Simulation summary

Calculations on ordered Al₀.₅In₀.₅N (R3m) (+2% biaxial strain in the (0001) plane) with PET-OMAD-S (machine-learned potential) yield an energy relative to the unstrained structure of 9.776 meV per atom and a ⟨σ_∥⟩ (tension positive) of 5.875 GPa.

With PBE+D3(BJ), we obtain for AgBiSbI (R3m) a volume per atom of 30 Å³/atom.